First-principles data

substitutional Rh at a top-layer Si site of the Si-terminated tetragonal MoSi<sub>2</sub>(112) surface, rhodium relaxes away from the ideal site
functional: RPBE on rescaled rev-vdW-DF2 geometries
remark: the same calculation in rev-vdW-DF2 missed its lab check on pure metals
substitutional energy of Rh at the Si site (μ_Rh and μ_Si from the pure solids): 0.54 eV
energy of segregation from the corresponding site 4.4 Å deep to this site (negative if favorable): -1.75 eV